1. TiMg4N4 in #215, C-on-N substitution, dopant: C, 12.5%: DFT-PBE lattice constant a 4.879 Å, mean distance from the doped site to its 5 nearest neighbours 2.210 Å, change in volume per atom 2.124 %
2. ZrN (zirconium nitride) in #194, neutral O interstitial, supercell size: 36 atoms: DFT-PBE density of states within about 0.4 eV of the Fermi level 0.269 states/eV per atom